Formula, System, Functional, Remark, Result
gas-phase reaction WO2Br2 + H2 → WO2HBr + HBr, -, CCSD(T)//PBE0-D3(BJ), not checked against measurements, reaction enthalpy at 298 K 123.3 kJ/mol
the gas-phase reaction TiCl4 + H2O → TiCl3(OH) + HCl, -, r2SCAN-D4//PBE0-D3(BJ), not checked against measurements, reaction enthalpy at 298 K 11.7 kJ/mol
gas-phase reaction BHCl2 → BCl + HCl, -, rev-vdW-DF2//PBE0-D3(BJ), not checked against measurements, reaction enthalpy at 298 K 350.5 kJ/mol
gas-phase reaction CH3CHNH → CH3CHN + H, -, RPBE//PBE0-D3(BJ), -, reaction enthalpy at 298 K 350.7 kJ/mol
gas-phase reaction AlF2I → AlF2 + I, -, r2SCAN+rVV10//PBE0-D3(BJ), not checked against measurements, reaction enthalpy at 298 K 326.5 kJ/mol
gas-phase reaction CH3CCN(CH3)CH3 → CH3N(CH3)CCCH2 + H, -, ωB97M-V//PBE0-D3(BJ), not checked against measurements, reaction enthalpy at 298 K 363.1 kJ/mol
gas-phase oxidative addition Pt(CH3)2(cod) + CH3OH → PtH(CH3O)(CH3)2(cod), "cod: 1,5-cyclooctadiene", ωB97M-V//ωB97X-D3(BJ), this method missed its lab check on transition metals' reaction enthalpies; the path may end in a higher isomer of the product, enthalpy of reaction at 298 K 92.2 kJ/mol; reaction Gibbs energy ΔrG at 100 °C and 1 bar 157.2 kJ/mol; reaction Gibbs energy ΔrG at 200 °C and 1 bar 174.9 kJ/mol; reaction Gibbs energy ΔrG at 300 °C and 1 bar 192.4 kJ/mol; reaction Gibbs energy ΔrG at 400 °C and 1 bar 209.9 kJ/mol
gas-phase oxidative addition WCp2 + H2 → WH2Cp2, -, r2SCAN-D4//ωB97X-D3(BJ), the same calculation in ωB97M-V missed its lab check on transition metals' reaction enthalpies; strong spin-orbit coupling is left out, enthalpy of reaction at 298 K -165.1 kJ/mol
gas-phase reaction PtF3 → PtF2 + F, -, RPBE//PBE0-D3(BJ), not checked against measurements; spin-orbit coupling is treated only roughly, reaction enthalpy at 298 K 229.2 kJ/mol
vapor-phase conversion of SnCl4 and CH3 into SnCl3 and CH3Cl by an abstraction mechanism, -, PBE0-D3(BJ)//ωB97X-D3(BJ), -, enthalpy of reaction at 298 K -11.4 kJ/mol
gas-phase reaction CH3C(NH)NH2 → NH2CNH + CH3, -, ωB97M(2)//PBE0-D3(BJ), not checked against measurements, reaction enthalpy at 298 K 384.3 kJ/mol
the gas-phase reaction Sc(acac)3 → Sc(CH3C(O)CHC(CH2)O)(acac) + Hacac, "Hacac: acetylacetone (enol), acac: acetylacetonate", ωB97M(2)//PBE0-D3(BJ), not checked against measurements, reaction enthalpy at 298 K 296.5 kJ/mol
the gas-phase reaction GaH2(NHtBu) → GaH + tBuNH2, -, ωB97M-V//PBE0-D3(BJ), not checked against measurements, reaction enthalpy at 298 K 107.1 kJ/mol; ΔG_rxn at 298 K and 1 bar 64 kJ/mol; ΔG_rxn at 500 K and 1 bar 34 kJ/mol; ΔG_rxn at 700 K and 1 bar 5 kJ/mol
gas-phase reaction CHCCHCHCCH → CHCCCCCH + H2, -, ωB97M-V//PBE0-D3(BJ), not checked against measurements, reaction enthalpy at 298 K 172.7 kJ/mol
homogeneous gas reaction in which Nb(CH3)3Cl2 and Si2H6 swap ligands to yield NbH(CH3)3Cl and SiH3SiH2Cl, -, r2SCAN-D4//ωB97X-D3(BJ), not checked against measurements, enthalpy of reaction at 298 K 87.7 kJ/mol
the gas-phase oxygen transfer MoO2(acac)2 + CO → MoO(acac)2 + CO2, acac: acetylacetonate, r2SCAN-D4//ωB97X-D3(BJ), the same calculation in ωB97M-V missed its lab check on transition metals' reaction enthalpies, enthalpy of reaction at 298 K 20.8 kJ/mol